Calculated properties

In–O bond-breaking reaction between OH⁻ and In(OH)2(H2O)-OSi(OH)3 (indium silicate in the cluster approximation) under aqueous conditions, 3 additional explicit water molecules, 1 M etchant, hydrolysis by ωB97M-V/C-PCM//B3LYP-D4 (remark: this method missed its lab check; includes the metal's uptake of water; the metal may hold too few waters; forms with a further bridge, which can be much lower, were left out) => Gibbs energy change ΔG for forming the prereaction complex from the separated reactants at 25 °C -82.3 kJ/mol, Gibbs free energy of activation for In–O bond cleavage at 25 °C relative to the separated reactants -57.1 kJ/mol, ΔGPC relative to isolated reactants (T = 25 °C) -58.6 kJ/mol